Crystal  Space group  System  Method  Result  expt.
magnesium mercury selenide MgHg₂Se₃  Imm2  -  r2SCAN+rVV10  atomic volume 27.9 Å³ per atom  -
NaZn4As3  R-3m  (0001) surface  r2SCAN+rVV10  surface energy σ 0.58 J/m2  -
BiSb₂Te₃  P-3m1  (0001) facet  r2SCAN+rVV10  surface energy σ 0.16 J/m2  -
SrZn2O3  Immm  -  HSE06 with spin-orbit coupling where it matters, at 300 K  m*_DOS,e (HSE06) 0.31 m0  -
potassium silver zirconium telluride KAgZrTe₃  P2₁/m  -  r2SCAN+rVV10  shear modulus 16 GPa; Young's modulus 40 GPa  -
intermetallic LaPd₇Cu₅  Imm2  -  r²SCAN  atomic volume 14.9 Å³ per atom  -
As2Te2Se  R-3m  -  evGW0  calculated band gap 0.73 eV  As2Te2Se (amorphous): optical gap 1.2 eV (absorption gap extrapolated to 0 K)
intermetallic BaAg₃Cd₂  P6/mmm  -  r²SCAN  formation energy -0.22 eV per atom  -
potassium thallium oxide KTlO₂  R-3m  -  r²SCAN  ε∞ (r2SCAN) 4.53  -
CrVO4-type VPO₄  Cmcm  temperature: 300  HSE06  4ph share of the total scattering rate of heat-carrying phonons at room temperature (HSE06 phonon BTE) 3.3 %; phonon mean free path at 50% cumulative lattice thermal conductivity at room temperature (BTE, HSE06) 47.8 nm  -
copper manganese oxide CuMn₂O₅  C2/c  -  r2SCAN+U  compression modulus 193 GPa  -
Ag₂MgGeSe₄  I-4  -  strained cells' levels (r2SCAN, without spin-orbit coupling)  valence-band deformation potential 1.7 eV  -